With r2SCAN meta-GGA, we obtain for dicobalt silicide (Co2Si) [Amm2, orthorhombic] a ρ of 7.55 g/cm^3, an energy relative to the most stable decomposition products of 72 meV/atom, a cohesion energy of 4.96 eV atom⁻¹ and an electronic density of states at the Fermi level N(E_F) of 0.64 per eV per atom. When Co2Si (Pnma) is measured, the density is 7.28 g/cm³ (273 K).